Sc4LiCu2Zn (space group R-3m, #166) was studied in GGA-PBEsol, where its compression modulus equals 76 GPa. Within PBEsol+DMFT, NbF4 (space group I4/mmm) (+2% biaxial strain in the (001) plane) is found to have a largest persistent d-electron local moment in the paramagnet of 0.957 Bohr magnetons and a max. instantaneous d moment of 1.356 Bohr magnetons.